Simulation summary

AsBIn2P2 [#8] was studied in DFT (r2SCAN), where its ⟨d⟩ from the B site to its 4 NNs equals 2.106 Å.
Li3NbSeTe3 [#160] was studied in DFT (PBEsol), where its calculated lowest direct bandgap equals 1.904 eV.
BaPbTe2 [#123] was studied in vdW-DF-C09 (remark: without LO-TO splitting), where its highest Γ-point phonon frequency equals 129 cm^-1.
Within PET-OMAD-S (machine-learned potential), ordered Sn0.2Si0.8 [#44] is found to have an E_f of 0.08 eV per atom.